Q: What does r²SCAN give for Ag1 Pd3 Pt2 (space group P4/mmm)?
A: The formation enthalpy is -0.04 eV atom⁻¹.

Task: estimate the r2SCAN+rVV10 result for C₂₀H₁₄F₂O₃ (space group P1̄).
Answer: formation enthalpy -0.22 eV atom⁻¹

Task: estimate the r2SCAN+rVV10 result for In2 P2 Sr1 (space group P2₁/m).
Answer: formation enthalpy -0.73 eV atom⁻¹

Task: estimate the r²SCAN result for Ir1 Rh2 Y3 (space group P4/mmm).
Answer: formation enthalpy -0.88 eV atom⁻¹

Q: What does r2SCAN+U give for Cr1 Ga1 Mo1 O6 (space group P4₂nm)?
A: The formation enthalpy is -2.08 eV atom⁻¹.

Task: estimate the r²SCAN result for ordered Ge₀.₅Si₀.₅ (space group C2/m).
Answer: formation enthalpy 0.05 eV atom⁻¹

Q: What does r2SCAN+rVV10 give for Br6 In2 Pb1 (space group R3)?
A: The formation enthalpy is -0.94 eV atom⁻¹.

Q: What does r²SCAN give for La5MgS8 (space group I-4)?
A: The formation enthalpy is -2.32 eV atom⁻¹.

Task: estimate the r²SCAN result for Er11 In6 Si4 (space group I4/mmm).
Answer: formation enthalpy -0.72 eV atom⁻¹

Task: estimate the r²SCAN result for Cu4 Gd4 Rb2 S9 (space group C2/m).
Answer: formation enthalpy -1.62 eV atom⁻¹

Task: estimate the r²SCAN result for Zr4Ir7Ge6 (space group Im-3m).
Answer: formation enthalpy -0.84 eV atom⁻¹

Task: estimate the r²SCAN result for Cu1 Mg5 Pt6 (space group Immm).
Answer: formation enthalpy -0.80 eV atom⁻¹

Task: estimate the r²SCAN result for Ni2 Sb1 Ti2 (space group P4/mbm).
Answer: formation enthalpy -0.44 eV atom⁻¹

Q: What does r²SCAN give for SrTiRh (space group P4/nmm)?
A: The formation enthalpy is -0.46 eV atom⁻¹.

Task: estimate the r²SCAN result for Ca1 La1 N4 (space group C2).
Answer: formation enthalpy -0.82 eV atom⁻¹

Q: What does r²SCAN give for As4 Hf2 Ni1 Pd3 Zr1 (space group Pm)?
A: The formation enthalpy is -0.85 eV atom⁻¹.